Relaxed structures from a DFT study of an adlayer of vtms on Al/Cu-terminated θ-CuAl2(101)

They can include metastable forms and reference structures, such as a clean host or a free molecule. Learned potentials proposed many of the starting structures, and made any amorphous part.

A slab (Al64C40Cu32H96Si8), relaxed in rev-vdW-DF2 with the first 40 atoms held:
240
Lattice="14.366 0 0 -5.9777 13.0633 0 0 0 25" pbc="T T F"
Al 4.841 0.175 6
Al 9.481 1.808 6
Al -0.245 3.441 6
Al 4.395 5.074 6
Al 9.035 6.707 6
Al -0.691 8.339 6
Al 3.949 9.972 6
Al 8.589 11.605 6
Cu 0.677 1.055 6.348
Cu 5.317 2.688 6.348
Cu 9.958 4.321 6.348
Cu 0.232 5.954 6.348
Cu 4.872 7.587 6.348
Cu 9.512 9.22 6.348
Cu -0.214 10.852 6.348
Cu 4.426 12.485 6.348
Al 12.49 0.901 6.696
Al 2.764 2.534 6.696
Al 7.404 4.167 6.696
Al -2.322 5.8 6.696
Al 2.318 7.433 6.696
Al 6.958 9.066 6.696
Al -2.768 10.699 6.696
Al 1.872 12.332 6.696
Al 7.045 1.556 7.896
Al 11.685 3.189 7.896
Al 1.959 4.822 7.896
Al 6.599 6.455 7.896
Al -3.127 8.088 7.896
Al 1.513 9.721 7.896
Al 6.153 11.353 7.896
Al -3.573 12.986 7.896
Cu 4.492 1.402 8.244
Cu 9.132 3.035 8.244
Cu -0.594 4.668 8.244
Cu 4.046 6.301 8.244
Cu 8.686 7.934 8.244
Cu -1.04 9.567 8.244
Cu 3.6 11.2 8.244
Cu 8.24 12.833 8.244
Al 9.609 5.575 8.542
Al 4.48 8.826 8.53
Al 10.004 0.659 8.565
Al 0.274 2.278 8.587
Al 4.848 3.906 8.568
Al -0.172 7.182 8.565
Al 9.201 10.448 8.586
Al -0.575 12.088 8.558
Al 7.352 4.132 9.553
Al -2.296 5.762 9.728
Al 2.26 7.344 9.743
Al 6.944 9.021 9.659
Al 1.832 12.398 9.732
Al 12.422 0.856 9.766
Al 2.727 2.506 9.756
Al -2.741 10.664 9.777
Cu 3.635 0.147 10.13
Cu 2.703 9.946 10.141
Cu 7.387 11.555 10.112
Cu 8.195 1.829 10.188
Cu -1.431 3.365 10.216
Cu 7.784 6.616 10.166
Cu 3.185 4.996 10.339
Cu -1.843 8.258 10.294
Al 0.649 4.833 10.364
Al 10.402 3.031 10.461
Al 5.321 6.147 10.467
Al 9.847 8.072 10.525
Al 0.182 9.689 10.478
Al 4.857 11.344 10.527
Al -4.808 13.024 10.504
Al 5.677 1.768 10.594
Al 4.498 8.719 11.31
Al 9.464 5.36 11.423
Al 9.225 10.463 11.439
Al -0.567 12.092 11.406
Al 9.928 0.548 11.492
Al 0.212 2.198 11.641
Al -0.064 7.108 11.735
Cu 2.156 3.576 11.946
Cu 7.041 4.924 11.872
Cu -2.928 6.84 11.92
Cu 1.976 8.478 11.94
Cu 6.641 10.081 11.854
Cu -3.035 11.825 12.029
Cu 7.385 0.499 12.062
Cu 12.065 1.907 12.061
Al 4.783 3.846 12.175
Al 11.96 4.451 12.232
Al 6.867 7.607 12.225
Al 1.892 11.15 12.184
Al 7.397 12.777 12.308
Al 3.36 1.312 12.409
Al -2.604 9.408 12.45
Al 3.316 6.451 12.519
Al 7.662 2.845 12.955
H 0.217 5.092 13.367
C -0.34 6.039 13.46
C 1.328 2.613 13.622
H 4.356 9.981 13.553
C -1.825 5.786 13.721
H -0.028 8.699 13.706
C 1.055 8.888 13.707
C 7.225 9.486 13.693
H -2.35 6.785 13.766
H 9.581 8.175 13.762
H 8.292 9.711 13.802
H 5.756 12.029 13.844
H 0.259 2.446 13.874
C -2.349 11.477 13.924
H 1.633 0.522 14.036
C 12.041 1.093 13.958
C 1.362 10.336 13.978
H -1.287 11.748 14.047
C 7.017 0.946 14.052
H 5.957 1.228 14.111
C 2.218 1.458 14.122
H 1.548 3.583 14.109
C 4.348 4.339 14.111
H 5.135 6.319 14.111
H 9.963 6.503 14.124
C 6.891 8.08 14.145
H 3.51 12.661 14.149
C 6.575 12.721 14.129
H 10.735 3.096 14.163
H 9.767 4.574 14.17
H 6.654 10.259 14.226
H 0.443 10.909 14.181
H 10.995 1.199 14.281
H 7.32 5.124 14.273
C 4.15 5.855 14.301
H 0.137 6.604 14.274
H 5.831 8.015 14.404
H 1.532 8.169 14.388
H 3.82 8.485 14.37
C -2.619 10.026 14.373
H 8.98 1.681 14.489
H 12.644 1.812 14.527
H 3.502 3.765 14.509
C 4.09 9.536 14.53
H -3.718 9.93 14.462
H -2.923 12.211 14.51
H 1.11 12.986 14.461
C 9.67 7.453 14.587
C 7.943 1.987 14.741
H 5.242 4.001 14.664
C 10.451 3.961 14.777
H -4.882 11.55 15.145
H 10.485 7.787 15.233
H 4.984 9.584 15.153
Si 2.727 10.581 15.232
C 3.43 12.292 15.184
Si 11.924 4.955 15.346
C 7.462 5.43 15.326
H -0.503 3.323 15.365
Si 7.98 7.211 15.372
H 5.204 2.415 15.626
H 9.872 3.59 15.625
H 8.494 10.157 15.649
H 4.429 12.296 15.625
H 1.317 5.746 15.734
H 2.812 12.989 15.746
H 8.194 4.754 15.767
H 6.512 5.275 15.849
H -1.157 7.266 15.757
H 5.087 0.662 15.863
H 0.136 8.464 15.887
C 8.731 11.203 15.866
Si 7.186 12.25 15.876
Si 2.807 1.57 15.956
C -1.021 3.994 16.055
Si 3.759 6.212 16.148
Si -1.977 9.637 16.132
H -0.049 11.204 16.112
C 4.663 1.629 16.16
H -0.153 1.411 16.346
H 10.621 1.531 16.294
H 1.613 7.387 16.3
C -0.837 8.168 16.287
H 2.099 3.972 16.413
H -0.289 4.728 16.419
C 1.913 6.343 16.436
H 5.539 7.931 16.623
Si 8.14 2.02 16.689
H -3.378 12.21 16.721
C 13.461 0.773 16.819
H 10.665 6.688 16.819
H 3.936 8.646 16.8
H 5.713 10.321 16.757
C -0.918 11.048 16.759
H 0.841 12.898 16.846
H 12.529 1.343 16.896
C 2.025 2.995 16.891
H -1.359 3.416 16.925
C 11.344 5.841 16.922
C 4.513 7.739 16.948
H 9.168 11.225 16.869
H -1.446 11.997 16.858
H 4.554 3.901 16.973
C 2.311 10.219 17.04
C 2.4 0.141 17.119
C 9.989 1.832 17.138
H 0.969 2.8 17.103
H 10.102 9.017 17.091
C 6.07 11.303 17.09
H 4.86 1.747 17.235
C 7.941 7.725 17.2
H 1.88 9.229 17.235
C 4.485 4.929 17.327
H -0.7 7.918 17.35
H 7.836 8.803 17.382
H 1.609 10.968 17.417
H 1.369 0.17 17.476
C 7.308 0.533 17.529
H 10.805 5.059 17.486
H 1.636 6.056 17.462
H -2.17 6.155 17.539
C -3.317 9.424 17.453
H 5.21 11.884 17.452
H 10.404 2.76 17.559
H 5.483 5.266 17.634
H 3.231 10.315 17.638
H 8.178 4.366 17.742
H 7.115 7.216 17.713
H 8.867 7.39 17.692
H 13.791 0.548 17.845
H -0.545 10.771 17.759
H 10.084 1.058 17.917
H 2.543 3.055 17.861
C 7.635 3.419 17.857
H 6.562 3.625 17.859
H -3.535 10.382 17.945
H 3.055 0.287 17.994
H 4.544 7.541 18.034
H 6.721 11.121 17.964
H 2.089 13.04 18.099
H 6.545 0.875 18.243
H 3.859 4.938 18.234
H -2.929 8.74 18.225
H 7.894 3.015 18.852

A slab (Al64C40Cu32H96Si8), relaxed in rev-vdW-DF2 with the first 40 atoms held:
240
Lattice="14.366 0 0 -5.9777 13.0633 0 0 0 25" pbc="T T F"
Al 4.841 0.175 6
Al 9.481 1.808 6
Al -0.245 3.441 6
Al 4.395 5.074 6
Al 9.035 6.707 6
Al -0.691 8.339 6
Al 3.949 9.972 6
Al 8.589 11.605 6
Cu 0.677 1.055 6.348
Cu 5.317 2.688 6.348
Cu 9.958 4.321 6.348
Cu 0.232 5.954 6.348
Cu 4.872 7.587 6.348
Cu 9.512 9.22 6.348
Cu -0.214 10.852 6.348
Cu 4.426 12.485 6.348
Al 12.49 0.901 6.696
Al 2.764 2.534 6.696
Al 7.404 4.167 6.696
Al -2.322 5.8 6.696
Al 2.318 7.433 6.696
Al 6.958 9.066 6.696
Al -2.768 10.699 6.696
Al 1.872 12.332 6.696
Al 7.045 1.556 7.896
Al 11.685 3.189 7.896
Al 1.959 4.822 7.896
Al 6.599 6.455 7.896
Al -3.127 8.088 7.896
Al 1.513 9.721 7.896
Al 6.153 11.353 7.896
Al -3.573 12.986 7.896
Cu 4.492 1.402 8.244
Cu 9.132 3.035 8.244
Cu -0.594 4.668 8.244
Cu 4.046 6.301 8.244
Cu 8.686 7.934 8.244
Cu -1.04 9.567 8.244
Cu 3.6 11.2 8.244
Cu 8.24 12.833 8.244
Al 4.881 3.917 8.546
Al 9.993 0.643 8.568
Al 0.263 2.259 8.575
Al 9.563 5.567 8.577
Al -0.167 7.185 8.55
Al 4.496 8.818 8.554
Al 9.212 10.444 8.602
Al -0.583 12.088 8.562
Al 12.415 0.836 9.736
Al 2.738 2.478 9.709
Al 7.312 4.102 9.71
Al -2.318 5.792 9.692
Al 2.252 7.334 9.717
Al 6.951 9.022 9.678
Al 1.818 12.388 9.74
Al -2.726 10.674 9.818
Cu 3.645 0.162 10.148
Cu 2.736 9.981 10.149
Cu 7.393 11.532 10.142
Cu 8.197 1.762 10.151
Cu -1.491 3.378 10.16
Cu 7.783 6.61 10.198
Cu 3.188 4.928 10.3
Cu -1.842 8.275 10.27
Al 10.337 3.059 10.441
Al 0.75 4.59 10.413
Al 5.32 6.262 10.402
Al -4.776 12.925 10.446
Al 9.855 8.061 10.517
Al 0.196 9.754 10.472
Al 5.674 1.717 10.576
Al 4.878 11.355 10.575
Al 4.537 8.727 11.344
Al 0.146 2.149 11.492
Al 9.438 5.383 11.52
Al -0.025 7.117 11.518
Al 9.238 10.439 11.47
Al -0.571 12.131 11.451
Al 9.864 0.554 11.558
Al 4.829 3.878 11.857
Cu -2.922 6.873 11.922
Cu 1.99 8.504 11.894
Cu 6.721 10.045 11.941
Cu 11.995 1.918 11.98
Cu 2.346 3.261 12.078
Al 11.918 4.479 12.138
Cu 7.05 4.979 12.065
Cu -3.047 11.845 12.062
Cu 7.345 0.605 12.198
Al 1.902 11.187 12.219
Al 3.166 6.371 12.32
Al 6.984 7.638 12.278
Al 7.273 12.796 12.29
Al -2.651 9.402 12.453
Al 2.143 0.879 12.931
H 0.353 5.065 13.132
Al 7.772 2.852 13.175
C -0.221 6.005 13.218
H 4.45 10.161 13.533
C -1.675 5.736 13.59
H 0.042 8.744 13.647
C 5.239 4.857 13.701
C 1.124 8.938 13.675
C 11.741 1.049 13.837
H -2.208 6.705 13.775
C 7.447 9.3 13.751
H 8.529 9.463 13.835
H 5.549 11.959 13.826
H 10.458 3.57 13.884
H 4.767 6.911 13.894
H -0.438 3.055 14.016
H 6.25 5.245 13.961
C 4.208 5.965 14.006
H 9.925 6.502 14.041
H 0.294 6.61 13.982
C 1.429 10.374 14.025
C -2.318 11.519 13.965
H -1.235 11.727 13.99
H 10.684 1.155 14.123
C 2.633 2.763 14.094
C 6.324 12.714 14.054
C 6.845 1.119 14.212
H 5.785 1.413 14.22
C 7.081 7.894 14.238
H 3.871 8.611 14.183
H 3.71 2.745 14.298
H 1.593 8.196 14.337
H 6.925 10.104 14.289
H 0.519 10.933 14.3
H 8.856 11.336 14.288
H 3.499 12.701 14.32
H 12.307 1.8 14.392
H 2.24 3.754 14.391
H 5.151 3.975 14.358
C -2.633 10.069 14.378
H 6.888 0.065 14.541
H 10.252 8.166 14.549
C 4.191 9.623 14.462
H -3.732 10.035 14.505
H 6.039 7.885 14.585
H -2.789 12.258 14.633
C 1.951 1.545 14.777
H 0.861 1.694 14.777
H 8.784 1.736 14.917
C 10.697 3.857 14.925
C 9.92 7.186 14.906
C 7.737 2.094 15.043
C -0.576 3.456 15.033
Si -1.986 4.659 15.13
H 5.098 9.557 15.062
H 0.358 3.951 15.32
H 9.901 4.525 15.269
H 7.814 4.712 15.308
Si 2.808 10.567 15.273
C 8.839 11.678 15.331
C 3.325 12.345 15.347
H -4.793 12.484 15.388
H 10.641 2.94 15.518
H -1.003 7.304 15.535
H 1.246 5.506 15.603
H 10.652 6.826 15.638
Si 8.182 7.212 15.578
H -0.727 2.629 15.727
Si 7.109 12.284 15.731
Si 3.695 6.015 15.846
H 0.219 8.552 15.847
H 2.526 12.952 15.769
H 4.664 0.34 15.947
H 4.233 12.524 15.935
H 1.507 7.199 16.003
H 9.175 10.854 15.973
H 4.902 2.079 16.13
C 7.751 5.479 16.091
Si -1.956 9.587 16.104
C 1.869 6.187 16.194
C -0.755 8.167 16.16
H -0.21 11.39 16.186
H 3.631 3.619 16.376
H 6.247 9.961 16.434
C 4.383 1.213 16.549
H 5.289 4.206 16.469
H 6.738 5.446 16.503
Si 2.512 1.316 16.58
H 4.485 8.367 16.554
H 12.175 1.339 16.732
C 4.248 4.46 16.684
C 6.286 10.979 16.83
C 13.039 0.688 16.927
H -0.425 1.307 16.914
H 8.438 5.186 16.901
C -1.926 5.252 16.925
C 4.539 7.333 16.896
C -0.959 10.977 16.872
Si 7.756 2.098 17.003
H 5.591 7.068 17.043
C 2.437 9.966 17.022
H 10.254 1.748 17.138
H 2.085 8.928 17.078
H 8.416 9.218 17.112
H 0.822 12.782 17.066
H 1.632 3.662 17.186
H -0.911 5.546 17.223
H -2.616 6.061 17.201
H -0.659 7.828 17.202
C 8.075 8.182 17.193
H 5.278 11.271 17.156
H 1.692 5.979 17.262
H -3.671 8.195 17.328
H -1.564 11.799 17.26
H -3.595 11.921 17.253
C -3.216 9.183 17.447
H 9.867 3.446 17.533
H 12.163 4.363 17.519
H 1.686 10.61 17.493
H 4.765 1.05 17.566
C 9.52 2.408 17.621
H 7.052 8.201 17.587
H -4.019 9.915 17.584
H 3.356 10.035 17.626
C -3.944 12.882 17.637
C 7.393 0.368 17.715
C 1.809 2.702 17.682
H -0.422 10.536 17.727
H 6.913 10.937 17.737
H 4.143 4.576 17.773
H -5.02 12.804 17.836
H 4.057 7.287 17.888
H 8.704 7.681 17.946
H 12.93 0.304 17.954
H 2.351 12.909 17.959
H 0.854 2.369 18.117
C 6.759 3.155 18.231
H 6.86 4.241 18.16
H 5.695 2.902 18.276
H -2.635 9.164 18.386
H 2.498 2.881 18.523
H -3.443 13.056 18.607
H 6.827 0.486 18.653
H 9.516 2.151 18.693
H 7.204 2.85 19.194
